formula; symmetry; system; functional; result
Ti5Zr; Amm2, orthorhombic; with the lattice vectors of Ti5Nb; r²SCAN; "mean NN distance 2.806 Å; mean distance d_avg of the 14 nearest atoms from the Zr site 3.068 Å"
TiV2CrC4; R3m, rhombohedral; with the lattice vectors of ZrV2CrC4; GGA-PBEsol; "mean NN distance 2.108 Å; mean distance d_avg of the 6 nearest atoms from the Ti site 2.169 Å"
Fe3Pd3Pt2Ni2; Pm; on the lattice of Fe3Co3Pt2Ni2; GGA-PBEsol; "mean NN distance 2.409 Å; average distance from the Pd site to the atoms in its nearest-neighbour shell 2.618 Å"
wurtzite indium monoarsenide; -; uniaxial [0001] strain of +3%, laterally clamped; r²SCAN; "mean NN distance 2.663 Å; distance from arsenic to the closest atom in its first coordination shell 2.663 Å; longest center-to-vertex distance in the As coordination polyhedron 2.702 Å"
HfPtNi2Al4; R3m, rhombohedral; with the lattice vectors of TiPtNi2Al4; r²SCAN; "mean NN distance 2.439 Å; mean distance d_avg of the 14 nearest atoms from the Hf site 2.852 Å"
LaFeO3 (lanthanum iron oxide); Pm-3m, cubic; with the lattice vectors of LaAlO3; r²SCAN; "mean NN distance 2.049 Å; mean distance d_avg of the 6 nearest atoms from the Fe site 1.892 Å"
CuZnHgBSe4; I-4; +1% uniaxial strain along [100], other dimensions held; HSE; "mean NN distance 2.251 Å; distance from selenium to the closest atom in its first coordination shell 2.079 Å; longest center-to-vertex distance in the Se coordination polyhedron 2.079 Å"
Fe3PdNi12; P4/mmm, tetragonal; shear strain of +4.5% between the [001] and [110] directions; GGA-PBEsol; "mean NN distance 2.420 Å; distance from nickel to the closest atom in its first coordination shell 2.394 Å; longest center-to-vertex distance in the Ni coordination polyhedron 2.611 Å"
NiW8; I4/mmm, tetragonal; with the lattice vectors of TiW8; r²SCAN; "mean NN distance 2.719 Å; mean distance d_avg of the 8 nearest atoms from the Ni site 2.714 Å"
Ge2SSe3; -; sheet; r²SCAN; "mean NN distance 2.489 Å; out-of-plane distance between the outermost atoms 3.008 Å; unit-cell parameter a 3.560 Å; lattice constant b 6.157 Å; mean distance d_avg of the 6 nearest atoms from the Ge site 2.521 Å"
LiBa4Bi3O12; Im-3m; +2% uniaxial strain along [111], other dimensions held; HSE; "mean NN distance 2.254 Å; distance from barium to the closest atom in its first coordination shell 2.988 Å; longest center-to-vertex distance in the Ba coordination polyhedron 3.071 Å"
Ru6Ag6CuNi3; Fmm2; +4.5% shear strain between [001] and [100]; r²SCAN; "mean NN distance 2.587 Å; distance from copper to the closest atom in its first coordination shell 2.627 Å; longest center-to-vertex distance in the Cu coordination polyhedron 2.961 Å"
UBi2O6; P-3m1, trigonal; under biaxial strain of +1.5% in the (0001) plane, other dimensions fixed; r²SCAN; "mean NN distance 2.210 Å; distance from uranium to the closest atom in its first coordination shell 1.986 Å; longest center-to-vertex distance in the U coordination polyhedron 1.986 Å"
WInO4; Cmmm, orthorhombic; uniaxial [010] strain of +2%, laterally clamped; r²SCAN; "mean NN distance 1.990 Å; distance from tungsten to the closest atom in its first coordination shell 1.903 Å; longest center-to-vertex distance in the W coordination polyhedron 2.046 Å"
Sb4GaN4As; I-4m2; on the lattice of In4GaN4As; r²SCAN; "mean NN distance 2.156 Å; average distance from the Sb site to the atoms in its nearest-neighbour shell 2.190 Å"
BaHfAs2O8; P-3m1, trigonal; with the lattice vectors of BaHfP2O8; r²SCAN; "mean NN distance 1.791 Å; mean distance d_avg of the 4 nearest atoms from the As site 1.667 Å"
Pb3Si3C8; R3m, rhombohedral; with the lattice vectors of Ge3Si3C8; r²SCAN; "mean NN distance 1.800 Å; mean distance d_avg of the 4 nearest atoms from the Pb site 2.050 Å"
Mo2SSe2Te; P3m1, trigonal; under biaxial strain of +3% in the (0001) plane, other dimensions fixed; r2SCAN+rVV10; "mean NN distance 2.552 Å; distance from selenium to the closest atom in its first coordination shell 2.548 Å; longest center-to-vertex distance in the Se coordination polyhedron 2.570 Å"
TiW2Mo4Al; R3m, rhombohedral; uniaxial [0001] strain of +2%, laterally clamped; r²SCAN; "mean NN distance 2.717 Å; distance from molybdenum to the closest atom in its first coordination shell 2.691 Å; longest center-to-vertex distance in the Mo coordination polyhedron 3.211 Å"
W3Mo3Ni2; P4mm; +3% shear strain between [001] and [110]; r²SCAN; "mean NN distance 2.690 Å; distance from nickel to the closest atom in its first coordination shell 2.687 Å; longest center-to-vertex distance in the Ni coordination polyhedron 2.776 Å"
HfWSe4; P2/m, monoclinic; under biaxial strain of +2.25% in the (001) plane, other dimensions fixed; r2SCAN+rVV10; "mean NN distance 2.594 Å; distance from hafnium to the closest atom in its first coordination shell 2.654 Å; longest center-to-vertex distance in the Hf coordination polyhedron 2.665 Å"
Sn6Cd2TeSe7; I4/mmm; on the lattice of Sn6Ge2TeSe7; r²SCAN; "mean NN distance 2.930 Å; mean distance d_avg of the 6 nearest atoms from the Cd site 2.963 Å"
Ti4SeTe7; Pm, monoclinic; with the lattice vectors of Mo4SeTe7; r2SCAN+rVV10; "mean NN distance 2.677 Å; mean distance d_avg of the 6 nearest atoms from the Ti site 2.719 Å"
MnTiVSe4; Cm, monoclinic; up-up-down-down antiferromagnetic order; GGA-PBEsol; mean NN distance 2.492 Å